DFT results

r²SCAN gives a freestanding 1.19-nm-thick (111)-oriented thin film of Au [Fm-3m] (5 atomic planes, ordered array of 6.8 H adatoms per nm² on the upper surface) (remark: the adsorbed layer is unstable against desorbing as molecules) a height of H above the film's highest atom of 0.66 Å and a shortest distance from adsorbed H to Au of 1.87 Å.